First-principles data

| Crystal | System | Functional | Remark | Shortest Zn–O bond length [Å] | Longest Zn-O bond distance [Å] |
|---|---|---|---|---|---|
| hydroxylated wurtzite ZnO(0001), with 5.6 bridging OH per nm² | surface Zn atom (bonded to 4 O; 1.4 Å below the adsorbate-free surface's top heavy atom) beside the adsorbed product of the step OH* + NH3 → NH2* + H2O, coverage 0.92 per nm² | r²SCAN+rVV10 | the slab has an unscreened polarization field; the product may have lower forms | 1.95 | 2.15 |